DFT results

DFT-PBEsol predicts that cubic OsRb2Br6 (Fm-3m) has a net magnetic moment of 0.2 μB per atom.
WC predicts that the hexagonal manganese bismuth(10-10) surface (P63/mmc) (14.9 Å thick) has a net magnetic moment of 1.8 μB per atom.